Simulation summary

C15H18N2O2S in P-1 / r2SCAN+rVV10 / mean Bader atomic volume of carbon 9.9 Å³ / mean Bader atomic volume of hydrogen 6.3 Å³ / mean Bader atomic volume of oxygen 16.8 Å³ / mean Bader atomic volume of nitrogen 14.7 Å³ / mean Bader atomic volume of sulfur 5.5 Å³